crystal, space group, theory, result
AuInBi, C2/m, r2SCAN+rVV10, resistivity–mean free path product along the worst axis 22.6 ×10⁻¹⁶ Ω m²
WFe14Ge, Cmmm, r2SCAN, mean Bader charge on tungsten atoms 0.21 e; mean Bader charge on iron atoms 0.02 e; mean Bader charge on germanium atoms -0.43 e